Simulation summary

OFR2 gives tetragonal SrCuSF [No. 129] a formation energy from the elements of -2.15 eV/atom.
HSE06 hybrid DFT predicts that orthorhombic Mn5Ga6 [No. 71] (remark: doubtful: it relaxed to a cell whose proportions differ from the given one's by over 8%) has a formation energy from the elements of -0.08 eV/atom.